Computed values

| compound | case | theory | remark | result |
|---|---|---|---|---|
| clean, distorted cubic TaN(100) surface | C atom (bonded to 2 H, N and C; one of 4 alike) of intact adsorbed Hf(NEtMe)4, areal coverage of 0.65 per square nanometer | PBEsol ΔSCF on r²SCAN+rVV10 geometries | its lab check passed, but had no case like this; the thin slab distorts; the surface is metastable, as it has a lower form; the slab is probably too thin, so it may be 0.4 eV off; the hole is probably overscreened in this small cell | C 1s binding energy (referenced to the Fermi level, calibrated to one measured line) 286.43 eV |
| a-GeSe2 | reaction Ge-Se + HF → Ge-F + H-Se of one molecule with one Ge-Se bond, reactant complex, one 2.4 Å Ge–Se bond chosen for a low-energy product, attacked Ge bonded to 4 Se, leaving Se bonded to 2 Ge at 79° to the reacting bond | r²SCAN+rVV10 | a learned potential made the glass | net atomic charge on the attacked Ge (Bader) 0.99 e; net atomic charge of the leaving Se from Bader analysis -0.54 e; partial charge (Bader) on the molecule's F -0.80 e; Bader charge on the transferred H atom 0.73 e |